DFT results

Calculations on Heusler Au2ScAl (r2SCAN structure) with PBEsol + Boltzmann transport with a constant mean free path (remark: not checked against measurements) yield a three-axis average of the transverse orbital MR at a field-mean free path product of 100 T nm of 1.3 %, a three-axis average of the transverse orbital MR at a field-mean free path product of 1000 T nm of 41 %, an orbital contribution to the longitudinal magnetoresistance at Bλ = 100 T nm, averaged over x, y and z of 0.83 % and an orbital contribution to the longitudinal magnetoresistance at Bλ = 1000 T nm, averaged over x, y and z of 11 %.
With PBEsol + Boltzmann transport with a constant mean free path, we obtain for Y2Ni12As7 (P-6) (r2SCAN structure) (remark: not checked against measurements) a three-axis average of the transverse orbital MR at a field-mean free path product of 100 T nm of 2.5 %, a three-axis average of the transverse orbital MR at a field-mean free path product of 1000 T nm of 81 %, an orbital contribution to the longitudinal magnetoresistance at Bλ = 100 T nm, averaged over x, y and z of 1.2 % and an orbital contribution to the longitudinal magnetoresistance at Bλ = 1000 T nm, averaged over x, y and z of 23 %.
Calculations on NiSbS (P2_13) (r2SCAN structure) with HSE06 + Boltzmann transport with a constant mean free path (remark: not checked against measurements) yield a three-axis average of the transverse orbital MR at a field-mean free path product of 100 T nm of 0.96 %, a three-axis average of the transverse orbital MR at a field-mean free path product of 1000 T nm of 58 %, an orbital contribution to the longitudinal magnetoresistance at Bλ = 100 T nm, averaged over x, y and z of 0.32 % and an orbital contribution to the longitudinal magnetoresistance at Bλ = 1000 T nm, averaged over x, y and z of 8.3 %.
With PBEsol + Boltzmann transport with a constant mean free path, we obtain for B2 TiFe (r2SCAN structure) (remark: not checked against measurements) a three-axis average of the transverse orbital MR at a field-mean free path product of 100 T nm of 0.91 %, a three-axis average of the transverse orbital MR at a field-mean free path product of 1000 T nm of 38 %, an orbital contribution to the longitudinal magnetoresistance at Bλ = 100 T nm, averaged over x, y and z of 0.048 % and an orbital contribution to the longitudinal magnetoresistance at Bλ = 1000 T nm, averaged over x, y and z of 0.95 %.
Calculations on CuS2 (Pnnm) (r2SCAN structure, axes c < a < b) with HSE06 + Boltzmann transport with a constant mean free path (remark: not checked against measurements) yield a three-axis average of the transverse orbital MR at a field-mean free path product of 100 T nm of 0.32 %, a three-axis average of the transverse orbital MR at a field-mean free path product of 1000 T nm of 11 %, an orbital contribution to the longitudinal magnetoresistance at Bλ = 100 T nm, averaged over x, y and z of 0.19 % and an orbital contribution to the longitudinal magnetoresistance at Bλ = 1000 T nm, averaged over x, y and z of 6.3 %.
With PBEsol + Boltzmann transport with a constant mean free path, we obtain for A15 Nb3Si (Pm-3n) (r2SCAN structure) (remark: not checked against measurements; the lattice has imaginary phonons at 295 K in one or more functionals) a three-axis average of the transverse orbital MR at a field-mean free path product of 100 T nm of 2.4 %, a three-axis average of the transverse orbital MR at a field-mean free path product of 1000 T nm of 50 %, an orbital contribution to the longitudinal magnetoresistance at Bλ = 100 T nm, averaged over x, y and z of 1.1 % and an orbital contribution to the longitudinal magnetoresistance at Bλ = 1000 T nm, averaged over x, y and z of 16 %.
With PBEsol + Boltzmann transport with a constant mean free path, we obtain for ScNi2Ga (Fm-3m) (r2SCAN structure) (remark: not checked against measurements) a three-axis average of the transverse orbital MR at a field-mean free path product of 100 T nm of 0.84 %, a three-axis average of the transverse orbital MR at a field-mean free path product of 1000 T nm of 26 %, an orbital contribution to the longitudinal magnetoresistance at Bλ = 100 T nm, averaged over x, y and z of 0.28 % and an orbital contribution to the longitudinal magnetoresistance at Bλ = 1000 T nm, averaged over x, y and z of 7.3 %.
With r2SCAN+SOC + Boltzmann transport with a constant mean free path, we obtain for Y3ReB7 (Cmcm) (r2SCAN structure, axes a < c < b) (remark: not checked against measurements) a three-axis average of the transverse orbital MR at a field-mean free path product of 100 T nm of 3.0 %, a three-axis average of the transverse orbital MR at a field-mean free path product of 1000 T nm of 86 %, an orbital contribution to the longitudinal magnetoresistance at Bλ = 100 T nm, averaged over x, y and z of 1.4 % and an orbital contribution to the longitudinal magnetoresistance at Bλ = 1000 T nm, averaged over x, y and z of 26 %.